With r2SCAN, we obtain for a Zn atom (neighbours O at 1.91, 1.92 and 1.95 Å; nearest metal Zn at 2.89 Å; 1.85 Å from the defect) at an O vacancy (charge +1; the missing O was bonded to 1 Ga and 2 Zn; nearest metals Ga at 1.7 Å, Zn at 1.9 Å, Zn at 2.0 Å, Ga at 3.1 Å and Zn at 3.2 Å) in a-Ga-Zn-O (cation ratio Ga:Zn = 1:5) (remark: a learned potential made the glass; this form is never the stable one in HSE06) a site-projected s spin magnetisation (PAW sphere) of 0.008 electrons, a p contribution to the atom's net spin in its projector augmented-wave (PAW) sphere of 0.021 electrons and a net spin of d character in the atom's projector augmented-wave sphere of 0.013 electrons. Calculations on an O atom (neighbours Ga at 1.84 Å (which has 4 O), Ga at 1.84 Å (4 O), Zn at 1.96 Å (3 O); 3.66 Å from the defect) at an O vacancy holding one H (charge 0; as H on metal; the missing O was bonded to 4 Zn; nearest metals Zn at 2.0 Å, Zn at 2.0 Å, Zn at 2.0 Å, Zn at 2.2 Å and Zn at 3.2 Å) in a-InGaZnO (In:Ga:Zn = 1:3:6) with LAK on r2SCAN geometries (remark: a learned potential made the glass; it may ionize in a larger cell; this form is never the stable one in HSE06) yield a site-projected s spin magnetisation (PAW sphere) of 0.005 electrons and a p contribution to the atom's net spin in its projector augmented-wave (PAW) sphere of 0.035 electrons.